Calculated properties

When Mg8ZnCdO10 (R-3m) is calculated with rSCAN (remark: doubtful: it includes the strain energy of another functional's geometry), the formation energy referenced to the R-3m phases of Mg4ZnO5 and Mg4CdO5 is 1.725 meV/atom.